BEEF-vdW predicts that the (010) face of orthorhombic Ti2Ni2GeSi [Pmc2_1] (14.0 Å slab) has a work function Φ of 4.07 eV.
r²SCAN+D3(BJ)-ATM predicts that the (10-10) face of hexagonal Sr2Zn6Ga3 intermetallic [P-62m] (6.7 Å slab) has a work function Φ of 3.40 eV.
HSE06 predicts that the (100) surface of BaAg3Sn [I4mm] (7.4 Å film) has a work function Φ of 3.56 eV.
HSE06 gives the (100) surface of BaMgPt2Al [I-4m2] (6.4 Å film) a work function Φ of 3.46 eV.